Ga$_{2}$AlBAs$_{4}$ (space group P3m1), uniaxial [1$\bar{1}$00] strain of -4.5% | DFT (PBE) | energy relative to the unstrained cell: 15.50 meV/atom | uniaxial stress, positive in tension: -5.280 GPa